crystal & symmetry & system & method & calculated lowest direct bandgap [eV] & measured \\
\hline
CsBeF3(100) & P2_12_12_1, no. 19 & t_film = 4.8 Å & sX-LDA & 8.826 & - \\
La2LuScO6 & P-6m2, no. 187 & - & HISS & 5.770 & - \\
HfTi2GeO8(010) & Immm, no. 71 & t_film = 9.7 Å & HSE & 3.105 & - \\
KTlSe3 & Cmc21 & - & HSE & 1.277 & - \\
Cd3Zn2SeTe4 & I-4m2 & (100) surface, 8.8 Å film & BEEF-vdW & 1.281 & - \\
Ga4AlN2As3(11-20) & R3m, no. 160 & t_film = 7.3 Å & DFT-LDA & 1.081 & - \\
Hf3N4 & R-3m & (11-20) surface, 6.8 Å film & HSE12 & 2.520 & bulk Hf3N4 (cubic (c-Hf3N4), I-43d): band gap 1.8 eV \\
MgCdSSe(11-20) & P3m1, no. 156 & t_film = 8.3 Å & mBEEF & 2.955 & - \\